Relaxed structures from a DFT study of B on Te's site in Bi3SbTe6 (R-3m)

They can include metastable forms and reference structures, such as a clean host or a free molecule. Learned potentials proposed many of the starting structures, and made any amorphous part.

A periodic cell (BBi18Sb6Te35, charge -3), relaxed in DD-RSH-CAM:
60
Lattice="-4.3691 -2.5225 -10.4233 8.7383 5.045 -10.4233 0 -15.1351 0" pbc="T T T"
Bi 4.372 0.336 -19.213
Sb 4.348 -7.584 -18.78
Te 4.377 -10.096 -17.214
Te 2.207 1.27 -17.233
Te 2.233 -6.348 -17.067
Te 4.366 -2.395 -17.15
Te -0.002 -12.698 -14.197
Te 2.268 -8.807 -14.211
Te 4.381 -5.108 -14.209
Te 2.111 -1.223 -14.202
Te 6.613 -1.203 -14.213
Te 6.557 -8.839 -14.06
Te -0.105 -4.98 -14.128
Te 4.502 2.598 -14.113
Bi -2.214 -11.37 -12.505
Bi 2.247 -11.374 -12.502
Sb 4.397 -7.558 -12.497
Bi 0.025 -7.516 -12.507
Bi 2.153 -3.799 -12.504
Bi 6.611 -3.788 -12.507
Sb -0.01 -0.008 -12.487
Bi 4.38 0.065 -12.504
Bi -2.474 -3.619 -12.061
Bi 6.871 3.967 -12.06
Te -2.172 -13.842 -10.425
Te 0 -10.088 -10.423
Te 4.337 -10.085 -10.427
Te -2.155 -6.357 -10.426
Te 2.186 -6.307 -10.425
Te 6.528 -6.256 -10.424
B -4.364 -2.525 -10.426
Te 0.035 -2.529 -10.423
Te 4.372 -2.526 -10.426
Te 6.545 1.227 -10.429
Te 2.187 1.261 -10.425
Bi 6.831 -8.987 -8.772
Bi -2.505 -1.446 -8.792
Bi 2.214 -8.816 -8.351
Sb -0.028 -5.055 -8.358
Sb 4.377 2.528 -8.367
Bi -0.011 -12.68 -8.346
Bi -2.242 -8.825 -8.342
Bi 4.344 -5.093 -8.348
Bi 2.123 -1.239 -8.346
Bi 6.584 -1.244 -8.347
Te -2.186 -3.774 -6.792
Te 2.26 -11.391 -6.652
Te 4.48 -7.634 -6.73
Te -0.129 -0.077 -6.737
Te 4.374 0.084 -6.653
Te -2.241 -11.411 -6.64
Te -0.007 -7.506 -6.643
Te 2.104 -3.807 -6.641
Te 2.14 -6.267 -3.788
Te 0.005 -10.22 -3.701
Te -0.007 -2.517 -3.637
Te 2.165 1.251 -3.617
Sb 0.022 -5.026 -2.078
Bi -0.003 -12.949 -1.637
Te 0.002 -7.569 -0.001

A periodic cell (BBi18Sb6Te35, charge +1), relaxed in r2SCAN+rVV10:
60
Lattice="-4.3691 -2.5225 -10.4233 8.7383 5.045 -10.4233 0 -15.1351 0" pbc="T T T"
Sb 4.354 -7.49 -18.684
Bi 4.338 -0.026 -18.637
Te 2.214 -6.228 -17.052
Te 2.148 -13.843 -16.999
Te 4.381 -9.872 -17.041
Te 4.287 -2.48 -17.011
Te 6.468 -8.645 -14.179
Te -0.091 -4.921 -14.154
Te 6.246 -1.324 -14.219
Te 0.043 -12.683 -14.08
Te 4.435 -12.502 -14.113
Te 2.327 -8.699 -14.07
Te 4.339 -5.066 -14.083
Te 2.047 -1.136 -14.092
Bi -2.151 -11.324 -12.467
Bi 0.03 -7.455 -12.487
Bi 2.259 -11.297 -12.441
Bi 6.842 -11.015 -12.37
Bi 6.564 -3.759 -12.432
Bi 2.096 -3.727 -12.441
Bi -2.483 -3.506 -12.382
Bi 4.316 0.118 -12.425
Sb 0.005 -15.067 -12.287
Sb 4.381 -7.473 -12.311
Te -2.491 -6.365 -10.635
Te 6.874 1.218 -10.618
Te -2.243 -13.82 -10.356
Te 2.181 -6.237 -10.368
Te -0.076 -2.493 -10.361
Te 2.163 -13.789 -10.348
Te -0.001 -9.966 -10.339
Te 4.398 -10.033 -10.349
Te 6.61 -6.232 -10.35
Te 4.318 -2.475 -10.348
Bi -0.063 -12.511 -8.461
Bi 2.222 -8.779 -8.415
Bi 6.593 -8.81 -8.435
Bi 4.406 -5.027 -8.426
Bi 2.124 -1.221 -8.42
Bi 6.476 -1.212 -8.384
Bi -2.142 -16.269 -8.282
Bi -2.145 -8.733 -8.346
Sb 4.331 -12.56 -8.214
Sb 0.025 -4.985 -8.214
Te 2.233 -11.331 -6.66
Te 4.549 -7.618 -6.66
Te -0.05 -14.991 -6.64
Te -2.227 -11.246 -6.632
Te 0.056 -7.456 -6.593
Te 2.136 -3.788 -6.643
Te -2.125 -3.735 -6.573
Te 4.319 0.074 -6.618
Te 2.634 -6.482 -3.948
Te -0.059 -2.167 -3.909
Te 2.255 -13.714 -3.731
Te 0.019 -10.064 -3.693
Sb 0.051 -5.026 -3.273
Bi 0.001 -12.829 -1.95
B 0 -4.956 -0.941
Te 0.01 -7.138 -0.162
